Computed values

crystal  symmetry  theory  K$_0$ [GPa]
rhombohedral BiLi$_2$RbCl$_6$  R$\bar{3}$, No. 148  SevenNet-l3i5 (machine-learned potential)  14